Relaxed structures from a DFT study of interstitial Ta in Al8SbAs7 (F-43m)

They can include metastable forms and reference structures, such as a clean host or a free molecule. Learned potentials proposed many of the starting structures, and made any amorphous part.

A periodic cell (Al32As28Sb4Ta, charge +3, atomic moments summing to 1.2 μB), relaxed in r2SCAN with forces of up to 0.14 eV/Å left:
65
Lattice="0 11.485 0 -11.485 0 0 0 0 11.485" pbc="T T T"
As -5.728 0.014 0.023
As -2.841 2.873 0.012
As -11.468 5.754 0.023
As -8.608 8.64 0.012
Al -4.266 1.439 1.416
Al -7.393 4.088 1.413
Al -1.403 4.288 1.417
Al -10.042 7.215 1.416
Al -4.085 7.396 1.446
Al -7.193 10.079 1.417
Al -10.014 1.467 1.516
Al -1.457 10.024 1.501
Ta -5.737 5.744 2.828
As -8.6 0.008 2.883
As -2.858 0.016 2.872
As -11.473 2.882 2.883
As -5.735 2.914 2.885
As -8.567 5.746 2.885
As -2.876 5.739 2.894
As -11.465 8.623 2.872
As -5.742 8.605 2.893
Al -1.394 1.41 4.312
Al -7.26 1.503 4.292
Al -9.978 4.221 4.292
Al -1.473 7.284 4.283
Al -4.198 10.008 4.283
Al -10.071 10.088 4.312
Al -4.181 4.23 4.474
Al -7.251 7.301 4.473
Sb -5.731 0.005 5.738
Sb -11.477 5.75 5.738
As -11.472 0.01 5.76
As -2.804 2.803 5.805
As -8.611 2.87 5.784
As -5.727 5.755 5.756
As -2.844 8.637 5.771
As -8.678 8.678 5.805
Al -10.053 1.428 7.197
Al -7.193 4.288 7.204
Al -4.263 7.219 7.195
Al -1.408 10.073 7.195
Al -4.252 1.47 7.27
Al -1.463 4.26 7.259
Al -10.012 7.23 7.27
Al -7.221 10.019 7.258
As -8.601 0.012 8.618
As -2.853 0.004 8.625
As -11.469 2.88 8.618
As -5.73 2.886 8.627
As -8.596 5.751 8.627
As -2.859 5.761 8.622
As -11.477 8.628 8.625
As -5.721 8.623 8.622
Al -7.144 1.405 10.032
Al -1.474 1.501 9.988
Al -4.191 4.221 9.987
Al -10.077 4.338 10.032
Al -1.386 7.168 10.039
Al -7.261 7.291 9.986
Al -9.981 10.007 9.989
Al -4.313 10.095 10.039
As -8.685 2.796 11.395
As -2.798 8.684 11.407
Sb -11.475 0.007 11.472
Sb -5.751 5.732 11.481

A periodic cell (Al32As28Sb4Ta, charge +1, atomic moments summing to 1.2 μB), relaxed in r2SCAN with forces of up to 0.13 eV/Å left:
65
Lattice="0 11.485 0 -11.485 0 0 0 0 11.485" pbc="T T T"
As -5.731 0.013 0.022
As -2.843 2.874 0
As -11.468 5.75 0.022
As -8.607 8.638 0
Al -4.273 1.447 1.429
Al -7.311 4.17 1.449
Al -1.411 4.288 1.433
Al -10.034 7.208 1.429
Al -7.193 10.07 1.433
Al -10.008 1.474 1.513
Al -4.163 7.318 1.483
Al -1.468 10.013 1.507
As -8.613 0.005 2.882
As -2.848 0.022 2.875
As -11.476 2.868 2.882
As -5.713 2.886 2.878
As -2.834 5.726 2.887
As -8.595 5.768 2.879
Ta -5.722 5.759 2.898
As -11.459 8.633 2.875
As -5.755 8.647 2.887
Al -1.399 1.418 4.322
Al -7.244 1.509 4.257
Al -9.973 4.237 4.257
Al -1.475 7.267 4.255
Al -4.214 10.007 4.255
Al -10.063 10.082 4.321
Al -4.169 4.216 4.397
Al -7.265 7.313 4.397
Sb -5.736 0.007 5.729
Sb -11.474 5.747 5.73
As -5.723 5.759 5.74
As -2.849 8.632 5.748
As -11.474 0.007 5.769
As -2.812 2.818 5.808
As -8.605 2.876 5.759
As -8.663 8.669 5.808
Al -10.041 1.441 7.189
Al -7.173 4.308 7.176
Al -4.28 7.202 7.173
Al -1.423 10.059 7.191
Al -4.261 1.471 7.266
Al -1.46 4.267 7.258
Al -10.01 7.221 7.266
Al -7.215 10.021 7.258
As -8.598 0.02 8.623
As -11.461 2.883 8.623
As -5.738 2.884 8.624
As -8.597 5.743 8.624
As -2.859 5.76 8.619
As -5.723 8.622 8.62
As -0.002 8.616 8.628
As -2.865 11.479 8.628
Al -1.478 1.497 9.986
Al -4.213 4.238 9.994
Al -7.244 7.268 9.993
Al -9.985 10.004 9.986
Al -7.156 1.428 10.06
Al -10.053 4.325 10.06
Al -1.411 7.17 10.065
Al -4.311 10.07 10.065
Sb -11.479 0.003 11.479
As -8.648 2.834 11.462
Sb -5.74 5.743 11.461
As -2.834 8.647 11.467

A periodic cell (Al32As28Sb4Ta, charge -1), relaxed in r2SCAN:
65
Lattice="0 11.485 0 -11.485 0 0 0 0 11.485" pbc="T T T"
As -5.74 0.001 0.003
As -11.481 5.743 0.003
Al -4.297 1.449 1.408
Al -7.277 4.203 1.425
Al -1.441 4.303 1.433
Al -10.032 7.185 1.408
Al -7.179 10.041 1.433
Al -10.011 1.471 1.512
Al -4.226 7.258 1.482
Al -1.498 9.983 1.503
As -5.697 2.868 2.836
As -8.614 5.784 2.836
As -2.871 0.009 2.86
As -0.007 2.868 2.87
Ta -5.74 5.741 2.905
As -2.848 5.723 2.879
As -11.473 8.61 2.859
As -5.758 8.634 2.879
As -8.614 11.476 2.87
Al -7.218 1.51 4.218
Al -9.971 4.262 4.218
Al -1.497 7.233 4.241
Al -4.248 9.984 4.242
Al -1.433 1.42 4.303
Al -10.061 10.048 4.301
Al -4.246 4.255 4.4
Al -7.23 7.235 4.398
As -11.476 0.004 5.739
Sb -5.744 0.001 5.729
As -8.589 2.892 5.721
Sb -11.481 5.736 5.727
As -2.853 8.628 5.737
As -2.852 2.83 5.779
As -5.707 5.774 5.786
As -8.652 8.63 5.779
Al -10.031 1.451 7.147
Al -7.157 4.324 7.169
Al -1.482 4.255 7.239
Al -4.288 7.193 7.172
Al -7.225 9.998 7.24
Al -1.429 10.052 7.171
Al -4.268 1.465 7.257
Al -10.017 7.212 7.256
As -8.611 0.018 8.601
As -11.463 2.871 8.602
As -5.746 2.864 8.618
As -8.618 5.735 8.617
As -2.862 5.75 8.61
As -5.731 8.619 8.611
As -0.018 8.609 8.62
As -2.872 11.463 8.62
Al -1.482 1.486 9.975
Al -4.237 4.236 9.986
Al -7.245 7.243 9.985
Al -9.995 9.999 9.976
Al -7.169 1.423 10.059
Al -10.058 4.313 10.06
Al -1.438 7.153 10.064
Al -4.328 10.044 10.064
Sb -5.742 5.739 11.429
As -8.643 2.838 11.473
As -2.844 2.87 11.463
As -8.612 8.636 11.463
As -2.872 8.61 11.478
Sb -0.006 11.476 11.484

A periodic cell (Al32As28Sb4Ta, charge +5), relaxed in r2SCAN with forces of up to 0.15 eV/Å left:
65
Lattice="0 11.485 0 -11.485 0 0 0 0 11.485" pbc="T T T"
As -2.9 2.893 0.048
Sb -5.748 5.745 0.024
As -8.604 8.599 0.026
Al -1.454 4.559 1.449
Al -10.062 7.188 1.438
Al -7.19 10.053 1.439
Ta -1.462 1.445 1.461
Al -9.841 1.525 1.512
Al -4.557 1.453 1.458
Al -7.254 4.262 1.496
Al -4.268 7.251 1.499
Al -1.525 9.849 1.523
As -8.604 5.779 2.847
As -2.914 0.031 2.91
As -5.792 2.916 2.923
As -0.051 2.895 2.899
As -2.924 5.781 2.921
As -11.468 8.611 2.9
As -5.779 8.604 2.853
As -8.621 11.458 2.895
Al -7.253 1.484 4.264
Al -4.35 4.339 4.347
Al -7.184 7.18 4.335
Al -1.501 7.251 4.266
Al -10.057 10.046 4.34
Al -9.842 4.376 4.372
Al -4.376 9.843 4.374
Al -1.462 1.452 4.554
Sb -5.747 0.014 5.748
Sb -0.026 5.745 5.746
As -8.62 8.62 5.737
As -8.606 2.844 5.771
As -2.926 2.917 5.788
As -5.761 5.758 5.758
As -2.856 8.603 5.777
As -11.474 11.465 5.781
Al -10.06 1.433 7.185
Al -7.18 4.329 7.176
Al -9.971 7.23 7.224
Al -4.338 7.179 7.181
Al -7.231 9.973 7.229
Al -1.442 10.053 7.187
Al -4.266 1.486 7.253
Al -1.499 4.262 7.251
As -8.6 0.028 8.597
As -5.774 2.845 8.604
As -11.457 2.905 8.608
As -8.611 5.744 8.608
As -2.85 5.779 8.602
As -5.74 8.62 8.617
As -0.029 8.6 8.601
As -2.897 11.458 8.618
Al -1.514 1.525 9.838
Al -4.375 4.377 9.839
Al -9.835 9.839 9.832
Al -10.043 4.346 10.039
Al -7.226 7.23 9.969
Al -7.188 1.433 10.057
Al -1.442 7.188 10.059
Al -4.342 10.046 10.053
Sb -11.43 11.419 11.427
As -8.612 2.905 11.454
As -11.463 5.783 11.459
As -2.902 8.612 11.466
As -5.784 11.465 11.47

A periodic cell (Al32As28Sb4Ta, atomic moments summing to 0.6 μB), relaxed in r2SCAN with forces of up to 0.16 eV/Å left:
65
Lattice="0 11.485 0 -11.485 0 0 0 0 11.485" pbc="T T T"
As -5.734 0.014 0.018
As -2.84 2.875 0.005
As -11.468 5.748 0.018
As -8.606 8.642 0.005
Al -4.289 1.454 1.429
Al -7.317 4.164 1.442
Al -1.417 4.303 1.442
Al -10.027 7.192 1.429
Al -7.178 10.064 1.442
Al -10.006 1.475 1.512
Al -4.172 7.31 1.489
Al -1.478 10.003 1.506
As -5.725 2.888 2.85
As -8.593 5.756 2.85
As -8.609 0.006 2.881
As -2.855 0.02 2.872
As -11.475 2.872 2.881
As -2.831 5.744 2.874
Ta -5.728 5.753 2.905
As -11.461 8.627 2.872
As -5.737 8.65 2.874
Al -7.228 1.517 4.245
Al -9.964 4.253 4.245
Al -1.413 1.427 4.314
Al -1.481 7.258 4.256
Al -4.223 10 4.257
Al -10.054 10.069 4.314
Al -4.225 4.285 4.418
Al -7.196 7.256 4.418
Sb -5.737 0.006 5.737
Sb -11.476 5.744 5.737
As -11.47 0.012 5.754
As -2.842 2.838 5.779
As -8.59 2.891 5.754
As -5.708 5.773 5.826
As -8.643 8.639 5.779
As -2.847 8.634 5.757
Al -10.033 1.448 7.171
Al -7.164 4.317 7.198
Al -1.478 4.263 7.248
Al -4.276 7.206 7.194
Al -7.218 10.003 7.247
Al -1.417 10.065 7.185
Al -4.259 1.479 7.261
Al -10.002 7.222 7.261
As -8.601 0.016 8.611
As -11.465 2.881 8.61
As -5.734 2.877 8.634
As -8.605 5.747 8.634
As -2.853 5.759 8.629
As -5.723 8.629 8.628
As 0 8.617 8.626
As -2.864 11.481 8.626
Al -1.479 1.5 9.987
Al -4.221 4.244 10.008
Al -7.237 7.26 10.008
Al -9.982 10.003 9.988
Al -7.159 1.421 10.056
Al -10.06 4.323 10.056
Al -1.409 7.165 10.069
Al -4.317 10.072 10.069
As -8.653 2.828 11.448
Sb -11.483 0 11.48
Sb -5.743 5.739 11.478
As -2.842 8.639 11.464

A periodic cell (Al32As28Sb4Ta, charge +2, atomic moments summing to 1.8 μB), relaxed in r2SCAN with forces of up to 0.11 eV/Å left:
65
Lattice="0 11.485 0 -11.485 0 0 0 0 11.485" pbc="T T T"
As -5.729 0.01 0.02
As -2.845 2.873 0.002
As -11.471 5.752 0.02
As -8.609 8.636 0.002
Al -4.273 1.442 1.416
Al -7.316 4.165 1.396
Al -1.417 4.294 1.42
Al -10.039 7.208 1.416
Al -4.144 7.337 1.393
Al -7.187 10.064 1.42
Al -10.008 1.473 1.514
Al -1.458 10.023 1.51
As -8.601 0.002 2.881
As -2.86 0.017 2.876
As -11.479 2.881 2.881
As -5.717 2.901 2.884
As -2.879 5.737 2.89
As -8.581 5.765 2.884
Ta -5.724 5.757 2.895
As -11.464 8.621 2.877
As -5.744 8.602 2.89
Al -1.399 1.416 4.315
Al -7.249 1.506 4.274
Al -9.975 4.233 4.275
Al -1.484 7.27 4.272
Al -4.211 9.998 4.272
Al -10.066 10.083 4.316
Al -4.186 4.207 4.464
Al -7.274 7.295 4.463
Sb -5.734 0.005 5.732
Sb -11.477 5.748 5.733
As -11.472 0.01 5.758
As -2.798 2.809 5.82
As -8.609 2.872 5.768
As -5.727 5.754 5.765
As -2.846 8.636 5.764
As -8.672 8.683 5.819
Al -10.047 1.434 7.192
Al -7.188 4.293 7.194
Al -4.27 7.211 7.188
Al -1.412 10.069 7.19
Al -4.256 1.467 7.269
Al -1.454 4.266 7.267
Al -10.014 7.225 7.269
Al -7.214 10.027 7.267
As -8.601 0.021 8.624
As -2.856 -0.001 8.624
As -11.46 2.88 8.625
As -5.736 2.878 8.625
As -8.603 5.745 8.625
As -2.856 5.761 8.621
As -11.482 8.625 8.624
As -5.72 8.625 8.62
Al -1.475 1.498 9.987
Al -4.202 4.226 9.981
Al -1.398 7.173 10.049
Al -7.256 7.28 9.981
Al -9.984 10.007 9.987
Al -4.309 10.084 10.049
Al -7.157 1.42 10.052
Al -10.061 4.325 10.052
As -8.66 2.821 11.445
Sb -5.734 5.748 11.443
As -2.802 8.68 11.434
Sb -11.477 0.007 11.478

A periodic cell (Al32As28Sb4Ta, charge +4, atomic moments summing to 0.5 μB), relaxed in r2SCAN with forces of up to 0.19 eV/Å left:
65
Lattice="0 11.485 0 -11.485 0 0 0 0 11.485" pbc="T T T"
As -2.962 2.884 0.046
Sb -5.745 5.741 0.016
As -8.609 8.605 0.021
Ta -1.45 1.457 1.447
Al -1.444 4.495 1.442
Al -10.069 7.19 1.438
Al -7.196 10.055 1.442
Al -9.906 1.534 1.489
Al -4.546 1.461 1.451
Al -7.252 4.258 1.492
Al -4.272 7.245 1.503
Al -1.494 9.851 1.491
As -8.602 5.782 2.841
As -2.904 0.013 2.9
As -5.796 2.911 2.925
As -2.909 5.766 2.907
As -11.474 8.606 2.906
As -5.775 8.611 2.86
As -8.64 11.477 2.876
As -0.049 2.885 2.961
Al -7.263 1.481 4.264
Al -4.344 4.335 4.341
Al -9.858 4.363 4.341
Al -7.183 7.184 4.33
Al -1.505 7.244 4.269
Al -4.336 9.888 4.334
Al -10.061 10.054 4.331
Al -1.454 1.462 4.543
Sb -5.746 0.011 5.743
Sb -0.018 5.742 5.743
As -8.622 8.624 5.735
As -8.614 2.851 5.767
As -2.928 2.911 5.793
As -5.759 5.76 5.756
As -2.863 8.61 5.773
As -11.479 11.465 5.784
Al -10.067 1.436 7.186
Al -7.179 4.327 7.177
Al -1.495 4.258 7.248
Al -9.978 7.233 7.223
Al -4.332 7.184 7.18
Al -7.226 9.977 7.223
Al -1.445 10.054 7.194
Al -4.267 1.482 7.26
As -8.591 0.034 8.588
As -11.461 2.902 8.619
As -5.769 2.852 8.613
As -8.61 5.749 8.608
As -2.843 5.782 8.599
As -5.738 8.624 8.619
As -0.022 8.606 8.607
As -2.879 11.477 8.636
Al -9.84 9.87 9.839
Al -1.491 1.534 9.902
Al -4.342 4.364 9.855
Al -10.045 4.346 10.043
Al -7.225 7.232 9.976
Al -7.189 1.435 10.064
Al -1.44 7.191 10.066
Al -4.334 10.053 10.057
Sb -11.433 11.361 11.428
As -8.622 2.901 11.459
As -11.472 5.773 11.469
As -2.909 8.606 11.471
As -5.787 11.464 11.476

A periodic cell (Al32As28Sb4Ta, charge +3, atomic moments summing to 1.2 μB), relaxed in r2SCAN with forces of up to 0.13 eV/Å left:
65
Lattice="0 11.485 0 -11.485 0 0 0 0 11.485" pbc="T T T"
Sb -5.764 5.727 0.022
Sb -0.029 11.464 0.004
As -2.96 2.918 0.096
As -8.576 8.534 0.096
Al -4.371 1.392 1.46
Al -9.974 1.521 1.496
Al -7.26 4.234 1.499
Al -1.435 4.33 1.456
Al -10.103 7.124 1.46
Al -4.274 7.219 1.504
Al -1.563 9.93 1.503
Al -7.163 10.058 1.457
As -5.761 2.86 2.864
As -0.022 2.856 2.863
As -8.633 5.735 2.864
As -2.894 5.724 2.868
As -5.768 8.599 2.868
As -0.022 8.602 2.871
As -8.64 11.471 2.863
As -2.891 11.471 2.869
Al -7.232 1.471 4.228
Al -10.021 4.262 4.227
Al -1.514 7.196 4.233
Al -4.297 9.98 4.233
Al -1.483 1.448 4.289
Al -4.344 4.306 4.292
Al -7.186 7.15 4.293
Al -10.046 10.012 4.291
As -8.563 2.931 5.683
As -2.9 2.872 5.707
As -5.76 5.733 5.726
As -2.962 8.532 5.698
As -8.623 8.592 5.706
As -0.021 11.474 5.735
Sb -0.018 5.732 5.756
Sb -5.762 11.474 5.756
Al -9.969 1.526 7.022
Al -1.555 9.941 7.018
Al -4.268 1.521 7.2
Al -1.553 4.239 7.202
Al -7.164 4.33 7.178
Al -4.365 7.13 7.19
Al -9.973 7.226 7.202
Al -7.256 9.939 7.201
As -0.024 2.838 8.6
As -5.764 2.861 8.607
As -8.634 5.729 8.609
As -2.893 5.73 8.613
As -5.767 8.6 8.614
As -0.023 8.626 8.598
As -8.653 11.472 8.6
As -2.869 11.47 8.597
Ta -0.021 11.472 8.665
Al -1.679 1.642 10.043
Al -4.296 4.259 9.984
Al -7.235 7.195 9.986
Al -9.847 9.818 10.04
Al -7.184 1.449 10.069
Al -10.047 4.308 10.068
Al -1.486 7.15 10.073
Al -4.345 10.007 10.072
As -8.626 2.868 11.468
As -0.022 5.728 11.465
As -2.909 8.586 11.473
As -5.765 11.471 11.465

A periodic cell (Al32As28Sb4Ta, charge +1, atomic moments summing to 1.2 μB), relaxed in r2SCAN with forces of up to 0.15 eV/Å left:
65
Lattice="0 11.485 0 -11.485 0 0 0 0 11.485" pbc="T T T"
Sb -5.756 5.712 0.007
Sb -0.001 11.447 0.01
Al -7.294 9.922 1.281
Al -4.235 1.475 1.354
Al -1.43 4.287 1.429
Al -10.096 7.099 1.436
Al -9.986 1.486 1.471
Al -7.284 4.222 1.472
Al -4.234 7.211 1.471
Al -1.492 9.914 1.47
As -5.757 2.871 2.843
As -5.753 8.611 2.837
As -8.592 11.447 2.838
As -2.847 11.434 2.845
Ta -5.745 11.458 2.821
As -0.009 2.839 2.857
As -8.634 5.714 2.867
As -2.874 5.71 2.858
As -11.483 8.563 2.863
Al -10.02 4.226 4.243
Al -1.483 7.18 4.244
Al -1.437 1.405 4.303
Al -7.307 1.58 4.286
Al -4.308 4.282 4.304
Al -7.194 7.147 4.298
Al -4.143 9.88 4.284
Al -10.054 10.003 4.298
As -2.873 2.842 5.714
As -5.757 5.705 5.717
As -8.629 8.569 5.718
Sb -5.754 11.446 5.747
As -0.009 11.443 5.716
As -8.669 2.861 5.781
Sb -0.009 5.705 5.752
As -2.851 8.527 5.781
Al -10.086 1.372 7.176
Al -4.236 1.478 7.217
Al -1.505 4.205 7.229
Al -7.18 4.284 7.168
Al -4.341 7.112 7.177
Al -10 7.2 7.229
Al -7.269 9.929 7.221
Al -1.432 10.019 7.166
As -5.757 2.832 8.594
As -0.009 2.825 8.6
As -8.623 5.697 8.594
As -2.889 5.7 8.598
As -5.752 8.574 8.597
As -0.022 8.574 8.595
As -8.625 11.445 8.597
As -2.882 11.443 8.595
Al -7.204 1.407 10.031
Al -1.486 1.437 9.974
Al -4.277 4.225 9.976
Al -10.072 4.276 10.027
Al -1.444 7.124 10.026
Al -7.238 7.174 9.964
Al -10.029 9.96 9.963
Al -4.308 9.995 10.033
As -8.629 2.849 11.445
As -2.842 2.87 11.439
As -8.696 8.505 11.425
As -2.867 8.569 11.447
As -5.767 11.434 11.443
As -0.019 5.697 11.46

A periodic cell (Al32As28Sb4Ta, atomic moments summing to 0.6 μB), relaxed in r2SCAN with forces of up to 0.12 eV/Å left:
65
Lattice="0 11.485 0 -11.485 0 0 0 0 11.485" pbc="T T T"
Al -4.304 1.421 1.411
Al -1.455 4.313 1.4
Al -10.058 7.163 1.428
Al -7.203 10.059 1.41
Al -10.01 1.481 1.473
Al -7.242 4.216 1.49
Al -4.262 7.216 1.476
Al -1.5 9.983 1.486
As -0.077 2.829 2.826
As -5.709 2.864 2.843
As -8.615 5.724 2.85
As -5.739 8.637 2.832
As -8.627 11.479 2.85
As -2.866 5.74 2.854
As -11.471 8.618 2.851
As -2.884 11.473 2.862
Al -10.029 4.143 4.124
Al -7.238 1.505 4.192
Al -1.483 7.249 4.22
Al -1.46 1.402 4.315
Al -4.291 4.29 4.29
Al -7.091 7.212 4.265
Al -10.059 10.044 4.304
Al -4.262 9.992 4.252
As -11.482 -0.001 5.73
Sb -5.778 0.002 5.723
As -8.607 2.871 5.687
As -2.867 2.863 5.733
Sb -11.477 5.745 5.72
Ta -8.578 5.734 5.734
As -5.653 5.749 5.723
As -8.613 8.625 5.743
As -2.865 8.616 5.73
Al -10.049 1.439 7.153
Al -4.264 1.482 7.21
Al -1.479 4.241 7.229
Al -7.057 4.268 7.21
Al -4.29 7.182 7.181
Al -1.454 10.072 7.155
Al -10.028 7.343 7.319
Al -7.241 9.982 7.255
As -8.627 0.002 8.608
As -2.88 0.009 8.597
As -5.743 2.83 8.638
As -11.463 2.875 8.597
As -2.867 5.737 8.608
As -8.606 5.784 8.601
As -5.709 8.627 8.606
As -0.074 8.642 8.636
Al -1.492 1.504 9.966
Al -10.049 4.319 10.032
Al -4.263 4.257 9.987
Al -7.236 7.278 9.967
Al -10.012 9.996 9.988
Al -4.305 10.06 10.049
Al -7.209 1.407 10.064
Al -1.457 7.154 10.067
Sb -0.024 0 11.472
As -8.627 2.863 11.468
As -2.879 2.872 11.461
As -11.484 5.738 11.474
Sb -5.777 5.743 11.467
As -8.627 8.62 11.477
As -2.884 8.607 11.479
As -5.749 11.48 11.477

A periodic cell (Al32As28Sb4Ta, charge -1), relaxed in r2SCAN with forces of up to 0.10 eV/Å left:
65
Lattice="0 11.485 0 -11.485 0 0 0 0 11.485" pbc="T T T"
As -8.602 2.867 0
As -2.859 2.878 0.009
As -11.47 5.734 0.008
As -5.719 11.482 0.003
Al -4.303 1.418 1.449
Al -1.434 4.307 1.438
Al -10.026 7.169 1.424
Al -7.159 10.055 1.431
Al -9.981 1.473 1.489
Al -7.224 4.256 1.486
Al -4.237 7.23 1.492
Al -1.485 9.976 1.505
As -5.718 2.896 2.849
As -11.432 8.615 2.848
As -2.838 0.01 2.855
As -11.452 2.889 2.856
As -8.599 5.744 2.875
As -2.86 5.735 2.865
As -5.761 8.586 2.863
As -8.593 11.483 2.863
Al -7.221 1.528 4.214
Al -1.469 7.254 4.207
Al -4.266 9.949 4.174
Al -1.334 1.466 4.288
Al -9.979 4.256 4.267
Al -4.302 4.296 4.325
Al -7.167 7.155 4.333
Al -10.025 10.039 4.315
As -11.395 0.004 5.744
Sb -5.765 0.035 5.701
As -8.592 2.88 5.744
As -2.842 2.89 5.738
As -5.719 5.742 5.746
Sb -0.004 5.749 5.736
As -8.589 8.606 5.743
As -2.804 8.627 5.703
Ta -2.812 11.483 5.746
Al -4.27 7.2 7.146
Al -10.023 1.43 7.192
Al -7.158 4.312 7.172
Al -9.975 7.222 7.224
Al -7.203 10.003 7.224
Al -1.288 10.01 7.229
Al -4.276 1.562 7.274
Al -1.486 4.243 7.253
As -8.587 0 8.622
As -2.809 0.038 8.604
As -11.435 2.896 8.612
As -5.761 2.878 8.642
As -8.586 5.749 8.612
As -2.858 5.754 8.616
As -5.693 8.637 8.59
As -11.449 8.573 8.655
Al -1.47 1.535 9.975
Al -4.236 4.25 9.997
Al -7.198 7.264 9.964
Al -9.975 10.004 10.005
Al -4.272 10.079 10.031
Al -7.168 1.41 10.075
Al -10.027 4.317 10.057
Al -1.438 7.154 10.075
Sb -0.005 0.005 11.48
Sb -5.739 5.753 11.473
As -8.587 8.616 11.478
As -2.858 8.612 11.477

A periodic cell (Al32As28Sb4Ta, charge -1, atomic moments summing to 0.8 μB), relaxed in r2SCAN with forces of up to 0.15 eV/Å left:
65
Lattice="0 11.485 0 -11.485 0 0 0 0 11.485" pbc="T T T"
As -11.465 5.743 0.001
Al -4.289 1.444 1.44
Al -1.438 4.316 1.428
Al -10.023 7.176 1.431
Al -7.175 10.06 1.421
Al -9.969 1.484 1.488
Al -7.233 4.246 1.497
Al -4.236 7.24 1.491
Al -1.493 9.964 1.511
As -11.444 2.904 2.84
As -5.788 8.588 2.84
As -8.584 0.002 2.866
As -2.842 0.02 2.854
As -5.713 2.889 2.855
As -2.858 5.745 2.857
As -8.599 5.75 2.875
As -11.436 8.616 2.859
Al -4.225 9.882 4.124
Al -7.206 1.517 4.227
Al -1.482 7.259 4.21
Al -1.326 1.484 4.264
Al -9.968 4.256 4.259
Al -4.289 4.304 4.299
Al -7.174 7.159 4.325
Al -10.012 10.037 4.301
As -11.387 0.002 5.743
Sb -5.708 0.011 5.731
Ta -2.822 0.004 5.739
As -8.584 2.878 5.741
As -2.843 2.892 5.723
As -5.712 5.746 5.743
Sb -0.004 5.747 5.741
As -8.586 8.614 5.737
As -2.836 8.613 5.732
Al -10.011 1.445 7.192
Al -7.175 4.322 7.168
Al -9.965 7.233 7.229
Al -4.278 7.193 7.185
Al -7.206 9.985 7.244
Al -1.334 9.985 7.243
Al -4.226 1.62 7.344
Al -1.493 4.233 7.265
As -8.586 0.006 8.615
As -2.835 0.011 8.614
As -11.436 2.885 8.613
As -5.787 2.903 8.64
As -8.595 5.746 8.605
As -2.857 5.754 8.62
As -11.44 8.58 8.648
As -5.709 8.618 8.611
Al -1.483 1.533 9.968
Al -4.235 4.252 9.988
Al -7.227 7.252 9.975
Al -9.964 9.998 9.996
Al -4.277 10.043 10.035
Al -7.174 1.419 10.07
Al -10.023 4.312 10.053
Al -1.437 7.166 10.063
As -5.711 0 11.483
Sb -0.004 0.002 11.48
As -8.599 2.868 11.479
As -2.858 2.886 11.483
Sb -5.742 5.747 11.482
As -8.594 8.622 11.483
As -2.858 8.61 11.475

A periodic cell (Al32As28Sb4Ta, charge +1, atomic moments summing to 1.2 μB), relaxed in r2SCAN with forces of up to 0.20 eV/Å left:
65
Lattice="0 11.485 0 -11.485 0 0 0 0 11.485" pbc="T T T"
As -2.937 2.884 0.048
Sb -5.762 5.729 0.021
As -8.61 8.557 0.048
Sb -0.022 11.471 0.02
Al -4.355 1.399 1.445
Al -1.449 4.308 1.434
Al -10.095 7.139 1.444
Al -7.185 10.045 1.434
Al -9.991 1.504 1.488
Al -7.261 4.234 1.498
Al -4.267 7.226 1.496
Al -1.537 9.956 1.494
As -5.764 2.851 2.868
As -0.026 2.859 2.864
As -8.643 5.73 2.868
As -2.892 5.72 2.861
As -5.773 8.602 2.862
As -0.022 8.599 2.868
As -8.634 11.468 2.864
As -2.895 11.472 2.868
Al -7.241 1.463 4.245
Al -10.031 4.253 4.245
Al -1.508 7.197 4.234
Al -4.296 9.986 4.235
Al -1.472 1.432 4.302
Al -4.342 4.3 4.295
Al -7.194 7.152 4.295
Al -10.062 10.022 4.302
As -8.596 2.898 5.708
As -2.9 2.872 5.714
As -5.771 5.722 5.729
As -2.961 8.532 5.696
As -8.622 8.593 5.713
As -0.033 11.46 5.718
Sb -0.024 5.737 5.764
Sb -5.758 11.469 5.764
Al -1.558 9.936 7.048
Al -9.99 1.504 7.109
Al -4.258 1.511 7.227
Al -1.557 4.245 7.226
Al -7.183 4.311 7.184
Al -4.367 7.128 7.189
Al -9.983 7.236 7.227
Al -7.249 9.937 7.225
As -5.761 2.867 8.613
As -0.028 2.891 8.593
As -8.627 5.732 8.614
As -2.906 5.739 8.618
As -5.756 8.588 8.618
As -0.023 8.628 8.593
As -8.602 11.465 8.593
As -2.866 11.471 8.594
Ta -0.014 11.479 8.576
Al -1.584 1.597 10.033
Al -4.288 4.253 9.999
Al -7.241 7.205 10.001
Al -9.896 9.91 10.033
Al -7.192 1.432 10.056
Al -10.062 4.302 10.056
Al -1.467 7.168 10.052
Al -4.326 10.027 10.052
As -8.627 2.867 11.47
As -0.025 5.73 11.468
As -2.896 8.598 11.472
As -5.764 11.469 11.468

A periodic cell (Al32As28Sb4Ta, charge +4, atomic moments summing to 0.7 μB), relaxed in r2SCAN with forces of up to 0.12 eV/Å left:
65
Lattice="0 11.485 0 -11.485 0 0 0 0 11.485" pbc="T T T"
Sb -5.775 5.718 0.029
As -2.909 8.585 0.001
Sb -0.025 11.468 0.017
As -2.971 2.913 0.091
As -8.581 8.522 0.091
Al -4.373 1.386 1.463
Al -9.962 1.532 1.515
Al -7.264 4.23 1.514
Al -1.436 4.326 1.45
Al -10.108 7.12 1.463
Al -4.28 7.214 1.508
Al -1.572 9.922 1.521
Al -7.168 10.058 1.45
As -5.757 2.857 2.865
As -0.026 2.857 2.866
As -8.638 5.737 2.866
As -2.9 5.711 2.861
As -5.782 8.594 2.861
As -0.015 8.607 2.873
As -8.637 11.467 2.867
As -2.887 11.478 2.873
Al -7.228 1.472 4.226
Al -10.023 4.266 4.228
Al -1.507 7.186 4.212
Al -4.307 9.986 4.213
Al -1.483 1.454 4.296
Al -4.346 4.303 4.295
Al -7.191 7.148 4.295
Al -10.039 10.01 4.297
As -8.568 2.926 5.675
As -2.892 2.88 5.71
As -5.767 5.727 5.722
As -2.998 8.494 5.66
As -8.613 8.601 5.711
Sb -0.016 5.742 5.759
Sb -5.752 11.479 5.756
As -0.029 11.465 5.757
Al -1.583 9.91 6.949
Al -9.961 1.534 7.04
Al -4.251 1.523 7.201
Al -7.17 4.324 7.169
Al -1.555 4.256 7.199
Al -4.381 7.113 7.195
Al -9.971 7.243 7.2
Al -7.237 9.94 7.198
As -0.012 2.841 8.591
As -5.763 2.856 8.604
As -8.639 5.731 8.603
As -2.892 5.736 8.615
As -5.759 8.601 8.615
As -0.043 8.663 8.591
As -2.83 11.45 8.591
As -8.653 11.482 8.591
Ta -0.048 11.445 8.689
Al -4.3 4.263 9.977
Al -7.231 7.194 9.978
Al -7.175 1.457 10.079
Al -1.643 1.676 10.051
Al -10.036 4.319 10.079
Al -1.495 7.154 10.082
Al -9.818 9.851 10.051
Al -4.34 9.998 10.082
As -8.626 2.868 11.471
As -0.024 5.731 11.463
As -5.763 11.47 11.463
